Computed values

Q: What does MACE-MPA-0 (machine-learned potential) give for Cu2GaS4Sc (I-4, No. 82)?
A: The lowest optical phonon at the zone centre (negative if imaginary) is 70.65 cm⁻¹.